First-principles data

r2SCAN ΔSCF on r2SCAN+rVV10 geometries run on monoclinic HfO₂(1̄11) hydroxylated to 2.3 bridged and 2.3 terminal OH groups/nm², surface Hf atom (bonded to 6 O, and to N of the adsorbate; 1.5 Å below the adsorbate-free surface's top heavy atom) beside the adsorbed product of the step O-Ta(NtBu)(NEt2)2* + H2O → O-Ta(NtBu)(NEt2)(OH)* + HNEt2 (earlier: Ta(NtBu)(NEt2)3 binds at O-H and loses NEt2 as HNEt2), θ = 0.76 nm⁻² (remark: its lab check passed, but had no case like this; the product may have lower forms; less sure for a transition metal in a compound) finished: Hf 4f7/2 CLS relative to the substrate component = -0.10 eV, initial-state component of the Hf 4f7/2 binding energy shift with respect to the substrate line = -0.06 eV, final-state contribution to the Hf 4f7/2 core-level shift relative to the substrate peak = -0.04 eV
HSE06 ΔSCF on r2SCAN+rVV10 geometries run on dried non-crystalline SiO₂ with strained, surface-exposed Si and free OH at an areal density of 1.4 nm⁻², Hf atom (bonded to 2 H and 12 C) of intact adsorbed HfCp2Me2, θ = 0.69 nm⁻² (remark: not checked against measurements; one small patch, and a learned potential made the glass; the surface is metastable, as it has a lower form; partly dissociated, with a bond stretched by over 18%; at best metastable, as a reacted form is lower; less sure for a transition metal in a compound) finished: core-level Hf 4f7/2 binding-energy shift (relative to Hf bonded to 12 C in gaseous HfCp2Me2) = 1.97 eV